Computed values

| crystal | symmetry | method | remark | magnetic moment [μB/atom] |
|---|---|---|---|---|
| KAlV$_3$O$_8$ | Cm, #8 | r²SCAN+U | the magnetic order is undecided | 0.23 |